Compound & Symmetry & System & Method & Result \\
\hline
HfN & P63/mmc & on the lattice of NbN & DFT (LDA) & density of states within about 0.2 eV of the Fermi level 0.289 states/eV per atom; mean Fermi velocity 5.530 10⁵ m/s \\
Ru3Cu4Al3 & Pm & - & revTPSS & density of states within about 0.2 eV of the Fermi level 0.527 states/eV per atom \\